DFT results

With DFT-r2SCAN, we obtain for Li2Ba2BiSb [Imma] (-2% biaxial strain in the (001) plane) a theoretical smallest direct gap of 0.444 eV.
With DFT (LDA), we obtain for ordered RuAs<sub>1.5</sub>P<sub>0.5</sub> [#6] (+1.2% biaxial strain in the (001) plane) a theoretical band gap of 0.3 eV.
Calculations on Pb<sub>2</sub>BiSbTe<sub>5</sub> [#1] with PET-MAD-S 1.6 (machine-learned potential) yield a shear modulus (Hill average) of 13.10 GPa, a Young's modulus (Hill average) of 32.50 GPa, a Poisson's ratio (Hill average) of 0.240, a longitudinal speed of sound in a polycrystal of 2.341 km/s, a transverse speed of sound in a polycrystal of 1.369 km/s and an elastic Debye temperature of 136.2 K.
With WC, we obtain for GePb<sub>5</sub>C<sub>2</sub> [#6] (remark: doubtful: it includes the strain energy of another functional's geometry) a formation energy of 0.6 eV per atom.
With DFT-r2SCAN, we obtain for Nb<sub>10</sub>Pb<sub>7</sub> [#162] (-2.4% biaxial strain in the (0001) plane) a strain normal to the (0001) plane of 3.514 %.
Calculations on NaCdF3 [R3c] with DFT (LDA) yield a bulk modulus of 68 GPa.
With MACE-MPA-0 (machine-learned potential), we obtain for MnNi5 [C2/m] a volume of 11 Å³ per atom.
With DFT-HSE06, we obtain for Cd<sub>2</sub>Be<sub>5</sub>S<sub>7</sub> [#160] a theoretical smallest direct gap of 2.611 eV.
With r2SCAN+D4, we obtain for ordered In<sub>0.75</sub>Al<sub>0.25</sub>P<sub>0.75</sub>As<sub>0.25</sub> [#156] (-0.75% biaxial strain in the (0001) plane) a hole mass (harmonic mean over directions) of 0.229 m_e, an energy relative to the unstrained cell of 1.408 meV/atom and a mean in-plane stress, positive in tension of -1.186 GPa.
With HISS, we obtain for Pb<sub>2</sub>MgSeTe<sub>2</sub> [#139] (on the lattice of Pb2CdSeTe2) a theoretical band gap of 1.4 eV.
With DFT-r2SCAN, we obtain for UAsSe [#129] a density of states within about 0.2 eV of the Fermi level of 0.689 states/eV per atom, a spin polarisation near the Fermi level of 80.74 %, a shear modulus (Hill average) of 49.44 GPa, a Young's modulus (Hill average) of 123.8 GPa, an elastic constant C11 of 147.8 GPa and an elastic constant C12 of 67.23 GPa.
With DFT-r2SCAN, we obtain for ordered Al<sub>0.5</sub>Ga<sub>0.5</sub>SbN<sub>2</sub> [#82] a density of 5.718 g/cm³, a mean distance to the nearest neighbour of 2.011 Å, a lattice constant a of 4.991 Å, a lattice constant c of 9.240 Å and a mean distance from the Sb site to its 4 nearest neighbours of 2.325 Å.
Calculations on Rb<sub>4</sub>F<sub>3</sub>Br [#47] with SevenNet-l3i5 (machine-learned potential) yield a lowest optical phonon at the zone centre (negative if imaginary) of -40.32 cm⁻¹.
With DFT-r2SCAN, we obtain for ReFe2Al [F-43m] an elastic constant C12 of 178.3 GPa, an elastic constant C44 of 118.9 GPa, a largest spin moment on one atom of 2.572 μB and a Poisson's ratio (Hill average) of 0.359.
Calculations on CaInSn [P63/mmc] with DFT-PBEsol yield a volume of 26 Å³ per atom.
Calculations on AgCu<sub>2</sub>PTe<sub>4</sub> [#121] with N12 yield a formation energy of 0.0 eV per atom.
Calculations on dipotassium hexachlororuthenate (K2RuCl6) [P-3m1] with DFT-r2SCAN yield a formation energy of -1.4 eV per atom.
With DFT-HSE06, we obtain for NaCaIrH<sub>6</sub> [#129] (+1.6% biaxial strain in the (001) plane) a theoretical smallest direct gap of 4.784 eV, an energy relative to the unstrained cell of 1.623 meV/atom and a mean in-plane stress, positive in tension of 1.444 GPa.
With PBEsol+DMFT, we obtain for HgMn<sub>3</sub>S<sub>2</sub>Te<sub>2</sub> [#160] a largest lasting moment of a d shell in the paramagnet of 4.487 μB and a largest instantaneous moment of a d shell of 4.533 μB.
With DFT-PBEsol, we obtain for Ru<sub>3</sub>Si [#225] a magnetic moment of 0.4 μB per atom.
With SevenNet-0+D3(BJ) (machine-learned potential), we obtain for C<sub>2</sub>F<sub>6</sub>Hg<sub>2</sub>O<sub>6</sub>S<sub>2</sub> [#2] (at 6 GPa) (remark: without LO-TO splitting) a highest zone-center phonon of 1176 cm⁻¹.
Calculations on Ca<sub>3</sub>MnBi<sub>2</sub>O<sub>9</sub> [#164] with PBEsol+DMFT yield a theoretical band gap of 0.0 eV.
With DFT-PBEsol, we obtain for Co<sub>3</sub>Zn<sub>2</sub> [#123] a largest spin moment on one atom of 1.637 μB.
Calculations on Ba5Bi2OSe [P4/mmm] (on the lattice of Ba5Bi2OTe) with DFT-r2SCAN yield an elastic Debye temperature of 181.6 K.
With HLE17, we obtain for BaYb<sub>2</sub>NiO<sub>5</sub> [#71] (-0.75% uniaxial strain along [001]) (remark: 4f moments left out) a largest spin moment on one atom of 1.573 μB.
Calculations on Bi<sub>4</sub>Te<sub>2</sub>S [#166] with vdW-DF3-opt2 yield a volume of 32 Å³ per atom.
With mBEEF, we obtain for Li<sub>2</sub>HgBr<sub>4</sub> [#39] (remark: doubtful: it includes the strain energy of another functional's geometry) a formation energy of -1.3 eV per atom.
Calculations on Dy4SiSe3 [I4/mmm] with r2SCAN+SOC yield a magnetic moment of 2.3 μB per atom.
With DFT-PBEsol, we obtain for MnW<sub>3</sub>Co<sub>8</sub> [#115] (remark: without LO-TO splitting) a highest zone-center phonon of 428 cm⁻¹.
Calculations on LiGaS2 [Amm2] with AM05 (remark: doubtful: the gap is so narrow that the bands may be inverted) yield an electron effective mass of 0.23 electron masses.
With r2SCAN+D3(BJ), we obtain for ordered PtS<sub>1.6</sub>Se<sub>0.4</sub> [#164] a theoretical band gap of 0.5 eV.
Calculations on Zr4RuSi4 [C2/m] with PET-OMat-S (machine-learned potential) yield a lowest optical phonon at the zone centre (negative if imaginary) of 128.1 cm⁻¹.